- ScSb3Se2Te4, Ti_Sb defect (site 2 of 3) in a sheet, 1 in 6: DFT-PBE (remark: doubtful) electron affinity χ 4.1 eV
- TiMoC2 (R-3m): RPBE density of states within about 0.4 eV of the Fermi energy 0.355 states/eV per atom
- (111)-oriented δ-titanium hydride surface (Fm-3m), 10.2 Å film: DFT-PBEsol (remark: doubtful: it includes the strain energy of another functional's geometry) surface energy σ 1.6 J/m²
- Si3Ge2Sn (P3m1): HSE06@PBE computed band gap Eg 0.8 eV
- Al2ScGaO6 (Cm): DFT-PBE volume 10 Å^3/atom
- NbP (niobium phosphide) (I4_1md), (110) surface, 8.2 Å film: revTPSS IP 3.9 eV
- 4H-silicon carbide, P_C defect (site 1 of 2), 1 in 16: SevenNet-0 (machine-learned potential) energy of substitution 1.7 eV
- BiSeCl (bismuth selenochloride) (Pnma), (001) surface, 7.5 Å film: DFT-PBEsol surface energy σ 0.1 J/m²
- BN (boron nitride), (110) slab, about 8 Å thick, with In for the outermost B: DFT-PBEsol density of states within about 0.2 eV of the Fermi energy 0.258 states/eV per atom
- W2S3Se (Pmm2), Sb substituting for W (site 1 of 4), 12.5% Sb: PBE+D3(BJ) (remark: doubtful) net spin magnetization integrated over the cell 0.184 μB, highest spin moment of any atom 0.036 μB
- (11-20)-oriented Be3ZnS2Te2 surface (R3m), 9.6 Å film: vdW-DF-cx electron affinity χ 3.7 eV
- Ti2TaNbB8 (Pmmm): DFT-PBEsol E_f -1.0 eV atom⁻¹